First-principles data

## CsHf2Ir8Sb2 (P4/mmm)
r²SCAN results
net magnetic moment μ: 0.00 μB per atom

## RbYO₂ (P6₃/mmc)
r²SCAN results
net magnetic moment μ: 0.00 μB per atom

## K₂MgO₂ (Ibam)
r²SCAN results
net magnetic moment μ: 0.00 μB per atom

## V₁₂Al₃C₈ (P6₃/mcm)
r²SCAN results
net magnetic moment μ: 0.00 μB per atom

## AgHgVO₄ (Imma)
r²SCAN results
net magnetic moment μ: 0.00 μB per atom

## La5Pt14B6 (P4/mmm)
r²SCAN results
net magnetic moment μ: 0.00 μB per atom

## ordered AlSb₀.₅As₀.₅ (I-42d)
HSE06+D3 results
net magnetic moment μ: 0.00 μB per atom

## AlTiO3 (R-3)
r²SCAN results
net magnetic moment μ: 0.00 μB per atom

## Ac₅Sb₄F₃ (P-1)
r²SCAN results
net magnetic moment μ: 0.00 μB per atom

## KCa₂₃BiZr₃O₃₂ (Amm2)
r²SCAN0 results
net magnetic moment μ: 0.00 μB per atom

## In2Se3 (Cm)
r²SCAN+rVV10 results
net magnetic moment μ: 0.00 μB per atom

## TaPd₆Cu₂ (P-31m)
r²SCAN results
net magnetic moment μ: 0.00 μB per atom

## Sc₁₇Co₁₅ (Fm-3m)
r²SCAN results
net magnetic moment μ: 0.09 μB per atom

## K₃TbBr₆ (P2₁/c)
r²SCAN+rVV10 results
remark: 4f moments left out
net magnetic moment μ: 0.00 μB per atom

## Ca16Bi12Sc15NbS20 (R3m)
r²SCAN+rVV10 results
remark: the magnetic order is undecided
net magnetic moment μ: 0.03 μB per atom

## Au (R-3c)
r²SCAN+rVV10 results
net magnetic moment μ: 0.00 μB per atom

## NaTi3O2N2 (R-3m)
r²SCAN results
net magnetic moment μ: 0.00 μB per atom

## Cu₂CdGeTeSe₃ (Cm)
r²SCAN+rVV10 results
net magnetic moment μ: 0.00 μB per atom

## Ba₃BiO₅ (Pmn2₁)
r²SCAN+rVV10 results
net magnetic moment μ: 0.00 μB per atom

## LiSm₂FeO₆ (P2₁/c)
r²SCAN+U results
remark: 4f moments left out
net magnetic moment μ: 0.00 μB per atom

## Tb₅SiSe₄ (I4/m)
r²SCAN results
remark: 4f moments left out
net magnetic moment μ: 0.00 μB per atom

## AgInTeS (I2₁2₁2₁)
r²SCAN+rVV10 results
net magnetic moment μ: 0.00 μB per atom

## Ag8CdIn7Te8S7I (P1)
HSEsol results
net magnetic moment μ: 0.00 μB per atom

## BaCuInS₃ (Pna2₁)
r²SCAN+rVV10 results
net magnetic moment μ: 0.00 μB per atom